* TiFeGe [P-62m]: r2SCAN meta-GGA number of electrons in occupied 3d states per Ti atom 3.0, barycentre of the filled part of the Ti 3d band referenced to the Fermi energy -1.90 eV, number of electrons in occupied 3d states per Fe atom 6.8, barycentre of the filled part of the Fe 3d band referenced to the Fermi energy -2.34 eV, number of electrons in occupied 4s states per Ge atom 1.4, barycentre of the filled part of the Ge 4s band referenced to the Fermi energy -9.59 eV
* Bi2CdZrO6 [R3]: r2SCAN meta-GGA number of electrons in occupied 4d states per Zr atom 1.8, band center ε_4d − E_VBM of occupied Zr states -3.10 eV, number of electrons in occupied 2p states per O atom 5.0, band center ε_2p − E_VBM of occupied O states -2.31 eV
* AgRhSnS3 [Cmcm]: r2SCAN meta-GGA number of electrons in occupied 4d states per Ag atom 9.8, barycentre of the filled part of the Ag 4d band referenced to the Fermi energy -4.03 eV, number of electrons in occupied 4d states per Rh atom 7.8, barycentre of the filled part of the Rh 4d band referenced to the Fermi energy -2.75 eV, number of electrons in occupied 5s states per Sn atom 1.5, barycentre of the filled part of the Sn 5s band referenced to the Fermi energy -6.61 eV
* ScCu2Si [Cmcm]: r2SCAN meta-GGA number of electrons in occupied 3d states per Sc atom 2.0, barycentre of the filled part of the Sc 3d band referenced to the Fermi energy -2.04 eV, number of electrons in occupied 3d states per Cu atom 9.7, barycentre of the filled part of the Cu 3d band referenced to the Fermi energy -3.45 eV, number of electrons in occupied 3p states per Si atom 3.5, barycentre of the filled part of the Si 3p band referenced to the Fermi energy -3.37 eV